1. second transition state in the aqueous cleavage of the Si-Cl bond of Si(OSiH3)3-Cl (a cluster model of SiO2 with leftover Cl) by water (helped by HF), 3 further explicit waters, etchant at 1 mol/L, associative path; at this point: Si-Cl breaks and H transfer: B3LYP-D4/C-PCM Si–Cl distance to the leaving group 2.624 Å, magnitude of the imaginary vibrational frequency 48 cm^-1
2. Si₂N₂O in the amorphous state, reaction Si-O + H2O → Si-OH + H-O of one molecule with one Si-O bond, at one 1.63 Å bond picked for a low transition state, with the attacked Si bonded to 3 O and 1 N, and the leaving O to 2 Si at an angle of 120° to the bond: r²SCAN+rVV10 (remark: barely checked against measurements; a learned potential made the glass; probably about 0.2 eV too low, to judge by coupled cluster on molecules; the attacked bond doesn't fully break) energy of the transition state with respect to the separated reactants (free molecule and glass) -0.14 eV, E_TS − E(lowest state of the molecule beside the bond) 0.55 eV
3. gas-phase dissociation SiEtCl3⁻ → SiCl3 + C2H5⁻: ωB97M-V//ωB97X-D3(BJ) (remark: not checked against measurements) dissociation energy at 0 K 4.42 eV
4. isolated neutral O–Ru atom pair, lowest electronic state found, relative to the separate atoms: scalar-relativistic CCSD(T) (remark: not checked against measurements) interatomic potential at 0.7 Å 207.3 eV, interatomic potential at 0.8 Å 112.1 eV, interatomic potential at 0.9 Å 60.95 eV, interatomic potential at 1 Å 32.49 eV, interatomic potential at 1.1 Å 16.07 eV, interatomic potential at 1.2 Å 6.423 eV
5. Ca-doped wurtzite ZnO with Ca on 8.33% of cation sites, (0001) film at -1% biaxial strain, one quasi-random Zn44Ca4O48 cell: DFT-PBEsol (remark: the same calculation in r2SCAN+rVV10 missed its lab check) ε∞ (E ⊥ c) 4.85, electronic dielectric constant along [0001] 4.97
6. zinc blende AlN with Mg on 2.08% of the cation sites and O on 2.08% of the anion sites, stress-free, one quasi-random Al47MgN47O cell: DFT-PBEsol (remark: not checked against measurements) lattice constant a 4.381 Å
7. As-doped 4H-SiC (P6₃mc, 0.781% of C sites substituted, 3.8×10²⁰ cm⁻³), periodic array of neutral dopants, site beside 4 Si (hexagonal), at the undoped r2SCAN lattice, site symmetry 3m, no spin-orbit coupling: DFT-r2SCAN (remark: the same calculation in HSE06 missed its lab check; another form is close in energy, and other methods may prefer it; the mass is rough, as the band is strongly mixed) optical effective mass of the conduction electrons 0.419 mₑ, unscreened plasma frequency 1.12 eV
8. wurtzite GaN, interstitial nitrogen (Nᵢ), net spin 1 μB at charge +2 and 2 μB at charge +1: HSE06 + one-dimensional multiphonon theory (remark: other routes probably dominate; such values missed their lab check badly, and real capture can be far faster) σ_n (direct multiphonon, 300 K, q = +2) 3.5e-22 cm², σ_n (direct multiphonon, 150 K, q = +2) 1.6e-23 cm², σ_n (direct multiphonon, 450 K, q = +2) 5.4e-21 cm², direct multiphonon rate coefficient for electron capture at T = 300 K into the defect with initial charge q = +2 9.2e-15 cm³/s, activation energy of the electron capture cross-section near 300 K, charge state +2 0.16 eV